{"formula": "amorphous form of In2O3", "case": "O atom (bonded to 4 In; 3.79 Å from the defect) (the higher in coupling of 2 such) at an O vacancy holding two H (charge 0; as two H on metals; the missing O was bonded to 4 In; nearest metals In at 2.0 Å, In at 2.2 Å, In at 2.3 Å, In at 2.6 Å and In at 3.7 Å)", "xc": "HSE06 on r2SCAN geometries", "remark": "such values missed their lab check; a learned potential made the glass; the sign means little, as η is near 1", "quadrupole coupling C_Q of ¹⁷O [MHz]": -1.66}
{"formula": "an O vacancy near the interface of amorphous Al2O3 on amorphous In3GaZn2O8", "case": "0.4 Å into the amorphous Al2O3 from interface 1, at a site bonded to 3 Al", "xc": "r²SCAN", "remark": "one site in one model; one charge is only metastable; not converged with the cell's size; a lower structure may be missing; the same calculation in HSE06 missed its lab check", "transition level above valence band of amorphous In3GaZn2O8 (+2/0) [eV]": 3.06}
{"formula": "interstitial O in amorphous In-Zn oxide (In:Zn = 5:1)", "case": "charge -1, with O bonded to Zn at 2.03 Å, In at 2.31 Å, In at 2.32 Å, In at 2.41 Å", "xc": "r²SCAN", "remark": "a learned potential made the glass", "Bader charge of that O [e]": -1.14}
{"formula": "the reaction dmap* → CH3CHCH2N(CH3)CH3* + O* on Al-terminated θ-CuAl2(001)", "case": "dmap: 1-dimethylamino-2-propoxide", "xc": "rev-vdW-DF2", "remark": "a structure isn't fully relaxed", "C-O distance in the transition state (breaking bond) [Å]": 2.05, "magnitude of the transition state's imaginary frequency (rigid slab) [cm-1]": 325, "net Bader charge on the adsorbate in the transition state [e]": -1.57, "zero-point correction to the forward barrier [eV]": -0.13}
{"formula": "aluminum antimonide", "case": "Ru substitutional on Al (Ru(Al))", "xc": "HSE", "remark": "spin-orbit coupling matters here, and is left out; less sure for a partly filled d or f shell; a charge may not be stable", "transition level above valence band (0/-1) [eV]": 1.08, "transition level below conduction band (0/-1) [eV]": 0.68, "transition level above valence band (-1/-2) [eV]": 1.17, "transition level below conduction band (-1/-2) [eV]": 0.59}
{"formula": "SiO2 on Si(001) (model 4)", "case": "O atom (bonded to 2 Si at 1.57 to 1.74 Å with an angle of 154°; 3.5 Å from the defect's centre; 4.7 Å into the amorphous SiO2 from the interface) at an O dangling bond (backed by one Si) (charge -1; 3.1 Å into the amorphous SiO2 from the interface) in a stack", "xc": "PBEsol ΔSCF on HSE06 geometries", "remark": "atoms' shifts narrowly missed their lab check; one small model of the interface", "core-level O 1s binding-energy shift (relative to the mean line inside the amorphous SiO2 without the defect) [eV]": -2.32, "initial-state part of the O 1s shift (relative to the mean line inside the amorphous SiO2 without the defect) [eV]": -2.11, "final-state (screening) part of the O 1s shift (relative to the mean line inside the amorphous SiO2 without the defect) [eV]": -0.21}
{"formula": "SiO2(101) (α-cristobalite, single SiOH: 4.9 nm⁻²)", "case": "Al atom (in AlCl3; bonded to 3 Cl, and to O of the surface; one of 2 alike) of reacted Al2Cl6 (split into 2 × AlCl3 (on O)), θ = 0.61 nm⁻²", "xc": "r2SCAN ΔSCF on r2SCAN+rVV10 geometries", "remark": "not checked against measurements; other products may be lower", "core-level Al 2p3/2 binding-energy shift (relative to Al bonded to 4 Cl in gaseous Al2Cl6) [eV]": -1.84, "initial-state part of the Al 2p3/2 shift (relative to Al bonded to 4 Cl in gaseous Al2Cl6) [eV]": -1.32, "final-state (screening) part of the Al 2p3/2 shift (relative to Al bonded to 4 Cl in gaseous Al2Cl6) [eV]": -0.52}
{"formula": "amorphous InGaZnO4 (cooled at 3 K/ps)", "case": "Zn atom (bonded to 4 O; 3.70 Å from the defect) at an O vacancy (charge +2; the missing O was bonded to 1 In, 1 Ga and 2 Zn; nearest metals Zn at 2.2 Å, In at 2.5 Å, Ga at 2.7 Å, Zn at 3.0 Å and In at 3.5 Å)", "xc": "r²SCAN", "remark": "such values missed their lab check; a learned potential made the glass; includes a lasting rearrangement of the glass", "quadrupole coupling C_Q of ⁶⁷Zn [MHz]": 27.4, "field-gradient asymmetry η": 0.66}
{"formula": "organosilicate glass (SiCOH) with CH3/Si = 1/3 (Si30C10O55H30 model)", "case": "one HCl molecule", "xc": "transition-state theory on PBE0-D3(BJ) on r2SCAN+rVV10 geometries", "remark": "not checked against measurements; the glass is a bond-switching model; may hold only below about 10^5 Pa; uncertain by an order of magnitude or more; a real film may be far more permeable; in some cells one of the path's saddles is unconfirmed, so the barrier may be too low, or the top is approximate, as no saddle converged, or what the saddle joins is unconfirmed, or a lower path may be missing", "log10 of the permeability in mol/(m s Pa) (dilute gas, 25 °C, median over 5 cells)": -23.4}
{"formula": "gas-phase dissociation AlH(nPr) → AlH + nPr", "xc": "PBE0-D3(BJ)//ωB97X-D3(BJ)", "remark": "not checked against measurements", "bond dissociation energy at 0 K [eV]": 1.84}
{"formula": "extra hydrogen atom in an interstitial position near the boundary between HfO2 (amorphous) and MoS2 (monolayer)", "case": "site in a-HfO2 at 5.4 Å from interface no. 2, bound to 1 O in the +1 state and to 3 Hf in the -1 state", "xc": "HSE06+D3(BJ)", "remark": "one site in one model", "net spin moment (charge state -1) [μB]": 0.00, "length of the H atom's shortest bond, to Hf (charge state -1) [Å]": 1.932, "intrinsic atomic orbital (IAO) charge of the H atom (charge state -1) [e]": -0.26}
{"formula": "Sr/Si co-substituted wurtzite AlN with cation-site fractions of 12.5% Sr and 12.5% Si", "case": "zero stress, one Al36Sr6Si6N48 special quasirandom structure (SQS)", "xc": "r²SCAN", "remark": "not checked against measurements", "lattice constant a [Å]": 3.192, "lattice constant c [Å]": 5.118}
{"formula": "the aqueous oxidation of the Si-Sn bond of Si(OH)3-SnH3 (a cluster model of SiGeSn) by HO2⁻", "case": "3 further explicit waters, etchant at 1 mol/L, multistep oxidation", "xc": "ωB97M-V/SMD//B3LYP-D4", "remark": "this method missed its lab check", "electronic energy of the reactant complex relative to the separated reactants [kJ/mol]": -84.8, "electronic energy of the first transition state relative to the separated reactants (Si-O forms) [kJ/mol]": -56.1, "electronic energy of the intermediate relative to the separated reactants (adduct) [kJ/mol]": -68.7, "electronic energy of the second transition state relative to the separated reactants (Sn-O forms, Si-Sn breaks, O-O breaks and H transfer) [kJ/mol]": -64.8, "electronic energy of the product complex relative to the separated reactants [kJ/mol]": -540.9}
{"formula": "silicon", "case": "defect pair of a S substitutional and a Ni interstitial defect (S(Si)–Ni(i)), net spin moment: 1 μB for charge +1, 0 μB for charge 0, metastable defect configuration for charge +1", "xc": "HISS", "remark": "it has rearranged away from the named sites; such values missed their lab check", "relaxation energy (charge +1, from the geometry of charge 0) [eV]": 0.25, "Huang Rhys factor (charge +1, from the geometry of charge 0)": 17, "effective phonon energy (charge +1, along the +1/0 configuration coordinate) [meV]": 15, "relaxation energy (charge 0, from the geometry of charge +1) [eV]": 0.28, "Huang Rhys factor (charge 0, from the geometry of charge +1)": 14, "effective phonon energy (charge 0, along the +1/0 configuration coordinate) [meV]": 20}
{"formula": "thermal ALD of Ru on Ru(0001) from Ru(dmpd)2, then H2O", "case": "doses: 10 Pa for 2 s then 100 Pa for 10 s, with 5 s purges, dmpd: 2,4-dimethylpentadienyl", "xc": "a mean-field microkinetic model on r2SCAN+rVV10//rev-vdW-DF2 (worse than guessing on published processes)", "remark": "this model missed its lab check; the model has no sink for the precursor's carbon, so any that stays limits growth; no sign that the precursor is stable", "highest temperature of the ALD window (scanned from 50 to 400 °C) [°C]": 400}
{"formula": "AlN(10-10), with one OH on each top Al and one H on each top N, after replacing 2.2 OH per nm² by Cl", "case": "surface unit cell of 0.93 nm²", "xc": "r2SCAN+rVV10", "remark": "the starting surface has a lower form", "mean Bader charge (added Cl bonded to 1 Al) [e]": -0.83, "mean Cl-Al bond length (added Cl bonded to 1 Al) [Å]": 2.143}
{"formula": "bare Rh(111) surface", "case": "C atom (in C8H24N4Ta; bonded to 3 H and N; one of 8 alike) of reacted Ta(NMe2)5 (split into C8H24N4Ta (on Rh) and C2H6N (on Rh)), θ = 1.01 nm⁻²", "xc": "RPBE ΔSCF on r2SCAN+rVV10 geometries", "remark": "not checked against measurements; other products may be lower; the hole is probably overscreened in this small cell; a charge-transfer final state, so the main line may lie higher", "core-level C 1s binding-energy shift (relative to C bonded to 3 H and N in gaseous Ta(NMe2)5, after adding the adsorbate-free surface's work function) [eV]": 0.19}
{"formula": "amorphous mixed oxide of indium, gallium and zinc in the atomic proportions 1:1:2", "case": "O atom (bonded to 4 Zn; 2.63 Å from the defect) at an O vacancy holding one H (charge -1; as H on metal; the missing O was bonded to 1 In, 1 Ga and 2 Zn; nearest metals Zn at 2.0 Å, Ga at 2.0 Å, In at 2.1 Å, Zn at 2.3 Å and Zn at 3.4 Å)", "xc": "LAK on r2SCAN geometries", "remark": "such values missed their lab check; a learned potential made the glass; it may ionize in a larger cell; metals trap two of the electrons, and in HSE06 such forms are almost never as stable as charge +1", "quadrupole coupling C_Q of ¹⁷O [MHz]": 3.43}
{"formula": "vapor-phase elimination of atomic H from HNiPr2 to give NiPr2", "case": "parent molecule: diisopropylamine", "xc": "B2GP-PLYP-D3(BJ)//ωB97X-D3(BJ)", "remark": "not checked against measurements", "bond dissociation energy at 0 K [eV]": 3.89}
{"formula": "4H-SiC", "sg": "P63mc", "case": "Sb on Si's site, 4H polytype, hexagonal (h) Si site, charge +1, no free-carrier scattering, 1e20 defects/cm³", "xc": "HSE06 (partly with r2SCAN force constants) + T-matrix and Boltzmann transport", "remark": "the same calculation in r2SCAN missed its lab check on dopants that give free carriers; the defect's scattering is probably a little low; from a small supercell, whose images affect the defect strongly", "mean phonon-defect scattering rate (2 THz) [ns⁻¹]": 1.1, "mean phonon-defect scattering rate (3 THz) [ns⁻¹]": 9.9, "mean phonon-defect scattering rate (4 THz) [ns⁻¹]": 92, "mean phonon-defect scattering rate (6 THz) [ns⁻¹]": 240, "mean phonon-defect scattering rate (8 THz) [ns⁻¹]": 75, "mean phonon-defect scattering rate (12 THz) [ns⁻¹]": 66}
{"formula": "gaseous RuCpEt(CO)⁺", "case": "cation of: carbonyl(cyclopentadienyl)(ethyl)ruthenium", "xc": "ωB97M-V//ωB97X-D3(BJ)", "ground-state spin multiplicity": 2}
{"formula": "amorphous mixed oxide of indium, gallium and zinc in the atomic proportions 1:2:1", "case": "O atom (bonded to 2 Ga and 1 Zn; 3.94 Å from the defect) at an O vacancy (charge 0; the missing O was bonded to 1 Ga and 3 Zn; nearest metals Zn at 1.5 Å, Zn at 1.6 Å, Zn at 1.6 Å, Ga at 2.7 Å and In at 3.5 Å)", "xc": "HSE06 on r2SCAN geometries", "remark": "such values missed their lab check; a learned potential made the glass", "quadrupole coupling C_Q of ¹⁷O [MHz]": 5.58}
{"formula": "beta-silicon nitride", "sg": "P63/m", "case": "As substitutional on N (As(N)), 3-fold Si-coordinated N site, mean distance 1.74 Å, total magnetic moment 1 μB for q = -1 and 0 μB for q = -2, metastable configuration for q = -1", "xc": "HISS", "remark": "one charge is never the lowest (negative U); such barriers missed their lab check, and real ones can be far lower", "classical capture barrier from the configuration-coordinate curves (electron capture at charge -1) [eV]": 0.36, "Marcus capture barrier (electron capture at charge -1) [eV]": 0.46}
{"formula": "zinc-blende ZnS(110), with one H2S for each top Zn, a third of them split into SH and H", "case": "reaction S-H* + Hf(NMe2)4 → S-Hf(NMe2)3* + HNMe2 (first ligand exchange), 1.22 nm² cell", "xc": "r2SCAN+rVV10", "remark": "the reference surface relaxed to a lower form", "zero-point correction to the adsorption energy before reaction [eV]": 0.00, "zero-point correction to the reaction energy (from the separated reactants to the separated products) [eV]": 0.11}